Calculated properties

Formula  Space group  Theory  Result
BiFeIO6  P-31c, trigonal  r2SCAN meta-GGA  m_e* (∥ ab) 3.6 mₑ; electron effective mass along c 4.3 mₑ
SrAg4Ga2  P4_2/mnm, tetragonal  r2SCAN meta-GGA  volume-specific absorption cross-section σ_abs/V of a small sphere in H₂O (400–700 nm) 20 μm²/μm³; volume-specific absorption cross-section σ_abs/V of a small sphere in H₂O (700–1350 nm) 4.7 μm²/μm³
LaCrFeP2  I-4m2, tetragonal  r2SCAN meta-GGA  magnitude of C_Q(Cr) 6.12 MHz; highest zero-field quadrupole resonance frequency of the Cr nuclei 3.06 MHz; V_zz(Fe) -0.91 ×10²¹ V/m²; η_Q(Fe) 0.00; V_zz(P) -1.30 ×10²¹ V/m²; η_Q(P) 0.71
Nb6WRh  I4/mmm, tetragonal  r2SCAN meta-GGA  spectral reflectance R(λ) at 450 nm 59 %; spectral reflectance R(λ) at 550 nm 63 %; spectral reflectance R(λ) at 633 nm 66 %; spectral reflectance R(λ) at 650 nm 66 %
Rb2CePd3F12  R-3m  r2SCAN meta-GGA  energy separation between the two highest valence bands 0.00 eV
LaNiCu2  P-1  r2SCAN meta-GGA  real relative permittivity (n² − k²) at 633 nm 0.48; ε″(633 nm) 20
Y2ScRhGa3Sn2  Amm2, orthorhombic  r2SCAN meta-GGA  C11 165 GPa; C12 61.8 GPa; C13 45.5 GPa; C22 124 GPa; C23 59.6 GPa; C33 107 GPa
Cs3TlU2Te6  C2/m, monoclinic  r2SCAN+rVV10  absolute value of the spin moment μ_S at the U site (SOC included) 2.09 Bohr magnetons; total spin moment M_spin with spin–orbit coupling (SOC) 3.83 μB per formula unit
Y2InN  Cmcm, orthorhombic  r2SCAN meta-GGA  volume-specific absorption cross-section σ_abs/V of a small sphere in H₂O (400–700 nm) 17 μm²/μm³; volume-specific absorption cross-section σ_abs/V of a small sphere in H₂O (700–1350 nm) 6.7 μm²/μm³
Sr3Pd2Sb4  C2/m  r2SCAN+rVV10  spectral reflectance R(λ) at 450 nm 42 %; spectral reflectance R(λ) at 550 nm 42 %; spectral reflectance R(λ) at 633 nm 45 %; spectral reflectance R(λ) at 650 nm 45 %
C12H8Cl4N2  C2/c, monoclinic  r2SCAN+rVV10  E_form -0.10 eV atom⁻¹
RbTeS3  P-1, triclinic  r2SCAN+rVV10  energy above the convex hull 6 meV per atom; E_coh 3.04 eV atom⁻¹; ρ_calc 3.52 g/cm³; formation enthalpy with spin-orbit coupling -0.517 eV atom⁻¹
Pd4Cu5Ge  P-1, triclinic  r2SCAN meta-GGA  free-carrier plasma frequency 5.21 eV; √⟨v_F²⟩ 7.15 ×10⁵ m/s; ρ_0λ product 13.7 ×10⁻¹⁶ Ω m²; plasma frequency along the direction where it is lowest 4.12 eV; Drude plasma energy (maximum over directions) 6.34 eV; resistivity–mean free path product along the best axis 9.63 ×10⁻¹⁶ Ω m²
Sc6Ge2SeS3  C2/m, monoclinic  r2SCAN meta-GGA  G 61.0 GPa; Young's modulus 149 GPa; Poisson's coefficient ν 0.22; ρ_calc 4.23 g/cm³; bulk modulus B 89.9 GPa; universal elastic anisotropy (A_U) 0.37
CsMnF4·2H2O  C2/c, monoclinic  r2SCAN+U  volume magnetization μ_0M 0.30 T
CaSc4Ni5  P4/mmm, tetragonal  r2SCAN meta-GGA  cell volume per atom 16.3 Å³/atom